Computed values

Calculations on Au at an Ti site in a-Ti42C17N41 (averaged over sites) with r2SCAN (remark: not checked against measurements; a learned potential made the glass; some hops differ from the host atom's; some hops don't start from their lowest state; sites were chosen for an easy hop of the host's atom) yield a dopant–vacancy pair binding energy, adjacent Ti vacancy, positive if attractive of 0.40 eV.